r2SCAN+U predicts that MnFr2F6 (Fm-3m) has an other spins edge below the valence band top of 0.50 eV and an other spins edge above the conduction band bottom of 0.67 eV.
r²SCAN gives CoZr2 (Pnma) a resistivity times mean free path along worst axis of 30.7 ×10⁻¹⁶ Ω m².
r2SCAN+rVV10 predicts that K2ZnBr4 (P21/m) has an elastic constant (C11) of 23.1 GPa, an elastic constant (C12) of 7.9 GPa, an elastic constant (C13) of 12.3 GPa, an elastic constant (C22) of 24.7 GPa, an elastic constant (C23) of 7.2 GPa and an elastic constant (C33) of 27.8 GPa.
r²SCAN predicts that AlInZr4N2 (P-6m2) has a states at the Fermi level of 0.36 per eV per atom.